When NbO6Pb2Zr (space group Fm-3m) is calculated with r²SCAN, the density of states within about 0.2 eV of the Fermi level is 0.393 states/eV per atom.
When CoGeNiSi (space group Pmn2_1) is calculated with LDA, the density of states within about 0.2 eV of the Fermi level is 0.353 states/eV per atom.
We ran r²SCAN on WNbCo6 (space group P4/mmm) and found that its density of states within about 0.2 eV of the Fermi level is 0.866 states/eV per atom.
When Cu3Ni3Sn2 (space group Pm) (biaxially strained by +3% in the (001) plane, cell otherwise fixed) is calculated with GGA-PBE, the density of states within about 0.2 eV of the Fermi level is 0.570 states/eV per atom, the energy relative to the unstrained cell is 20.78 meV/atom and the mean in-plane stress, positive in tension is 7.709 GPa.
We ran SCAN on NiZr2 (space group I4/mcm) (ε_biax = +2.4% in the (001) plane) and found that its density of states within about 0.2 eV of the Fermi level is 1.031 states/eV per atom, its energy relative to the unstrained cell is 12.26 meV/atom and its mean in-plane stress, positive in tension is 4.709 GPa.
When CoFe2MnPd2 (space group P2/m) is calculated with GGA-PBE, the density of states within about 0.2 eV of the Fermi level is 0.845 states/eV per atom, the spin polarisation near the Fermi level is -64.17 % and the largest spin moment on one atom is 3.568 μB.
When CGeSi2 (space group P3m1) (ε_biax = +0.8% in the (11-20) plane) is calculated with GGA-PBE, the density of states within about 0.2 eV of the Fermi level is 0.186 states/eV per atom.
We ran LDA on Ge2NiPd (space group P2_1/m) (ε_biax = +3% in the (001) plane) and found that its density of states within about 0.2 eV of the Fermi level is 0.292 states/eV per atom, its energy relative to the unstrained cell is 14.67 meV/atom and its mean in-plane stress, positive in tension is 5.438 GPa.
We ran r²SCAN on a sheet of TaMo3SeTe7 and found that its density of states within about 0.2 eV of the Fermi level is 0.280 states/eV per atom.
When Cr3GaO (space group Pm-3m) is calculated with GGA-PBEsol, the density of states within about 0.2 eV of the Fermi level is 0.961 states/eV per atom.
When chromium monoboride (space group Cmcm) (-2% [010] uniaxial strain) is calculated with GGA-PBEsol, the density of states within about 0.2 eV of the Fermi level is 0.667 states/eV per atom, the mean Fermi velocity is 3.412 10⁵ m/s, the energy relative to the unstrained cell is 5.948 meV/atom and the uniaxial stress, positive in tension is -11.87 GPa.
We ran RPBE on H4Pb (space group Cmcm) (in the SnH4 lattice) and found that its density of states within about 0.2 eV of the Fermi level is 0.152 states/eV per atom.